DFT results

Task: estimate the r2SCAN result for HgZn3Se2Te2 (space group R3m) (+2% uniaxial strain along [1-100], other dimensions held).
Answer: total energy per atom referenced to zero strain 2.730 meV/atom and tension-positive uniaxial stress 1.578 GPa

Task: estimate the PET-OMat-S+D3(BJ) (machine-learned potential) result for RbAuC₂ (space group P4/mmm, no. 123) (-3% uniaxial strain along [001]).
Answer: total energy per atom referenced to zero strain 29.41 meV/atom and tension-positive uniaxial stress -12.75 GPa